Task: estimate the PBEsol result for orthorhombic O₉Pb₃Ti₂Zr (space group Cmmm, #65).
Answer: volume per atom 12.8 A^3/atom

Task: estimate the PBEsol result for BaSrHfTiO6 (space group F-43m) (at 20 GPa).
Answer: volume per atom 12.0 A^3/atom

Q: What does LDA give for TaW2 (space group Fmmm) (+1.5% biaxial strain in the (001) plane)?
A: The average DOS within approximately ±0.2 eV of the Fermi level is 0.442 states/eV per atom, the Fermi-surface average of vF is 7.926 10⁵ m/s, the elastic strain energy is 9.246 meV per atom and the mean in-plane stress σ∥ (positive = tensile) is 6.098 GPa.

Q: What does PBEsol give for tetragonal BiO₆Ru₂Sc (space group P4/mmm, #123)?
A: The calculated E_gap is 0.00 eV.